Calculated properties

## intermetallic RhPd12Cu3 (P4/mmm, No. 123)
r²SCAN results
shortest Pd–Cu bond length: 2.71 Å
nearest-neighbour spacing d(Pd–Pd): 2.71 Å
shortest Rh–Pd bond length: 2.73 Å

## Li2KBO3 (Pnma, No. 62)
r²SCAN results
B_0: 52 GPa

## Y3NS3 (Pnma)
r2SCAN + spin-orbit coupling results
hole-band spin splitting: 0.00 meV
spin-splitting parameter α of the valence band: 0.00 eV Å
spin-splitting energy ΔE (CB): 0.00 meV
spin-splitting parameter α of the conduction band: 0.00 eV Å

## bismuth vanadium oxide (BiVO4) (C2/c, No. 15)
r²SCAN results
rate of change of the band gap with pressure: -58.7 meV/GPa
calculated bandgap volume deformation potential α_V: 2.17 eV
calculated logarithmic volume derivative of the minimum direct bandgap: 1.99 eV
bulk modulus −V(∂P/∂V): 37.0 GPa
lab value: bulk modulus = 150 GPa

## intermetallic UPdPt6 (P4/mmm, No. 123)
r²SCAN results
D(E_F) with spin-orbit interaction: 0.94 per eV per atom

## hafnium boride (HfB) (Cmcm, No. 63)
r²SCAN results
interband contribution to ε_2 at 0.5 eV: 8.6
interband contribution to ε_2 at 0.75 eV: 8.0
interband contribution to ε_2 at 1 eV: 8.0
interband contribution to ε_2 at 1.25 eV: 9.0
interband contribution to ε_2 at 1.5 eV: 12
interband contribution to ε_2 at 2 eV: 17

## VLiO2F2 (P2_1/c, No. 14)
r²SCAN results
r2SCAN-calculated gap in the absence of spin-orbit effects: 2.57 eV

## intermetallic Ca8ZnGa2 (C2/m, No. 12)
r²SCAN results
ρλ product along the least favorable axis: 94.4 ×10⁻¹⁶ Ω m²

## FeSbS (Pbca)
r²SCAN results
electric field gradient V_zz at S: -4.57 ×10²¹ V/m²
η_Q(S): 0.30
magnitude of the S quadrupole coupling constant: 7.68 MHz
highest nuclear quadrupole resonance frequency of sulfur: 3.89 MHz

## intermetallic SrZnSn (P6_3/mmc, No. 194)
r²SCAN results
magnitude of the Zn quadrupole coupling constant: 29.4 MHz
highest nuclear quadrupole resonance frequency of zinc: 8.81 MHz
electric field gradient V_zz at Sn: -4.53 ×10²¹ V/m²
η_Q(Sn): 0.00

## intermetallic SrAu3Ga (P6_3/mmc, No. 194)
r²SCAN results
orbital-resolved DOS at E_F for Sr 4d (eV⁻¹ per Sr atom): 0.32
orbital-resolved DOS at E_F for Au 5d (eV⁻¹ per Au atom): 0.066
orbital-resolved DOS at E_F for Ga 4s (eV⁻¹ per Ga atom): 0.10
orbital-resolved DOS at E_F for Ga 4p (eV⁻¹ per Ga atom): 0.43

## tantalum ruthenium aluminum carbide (Ta3RuAl2C) (Fd-3m, No. 227)
r²SCAN results
ΔH_f: -0.71 eV per atom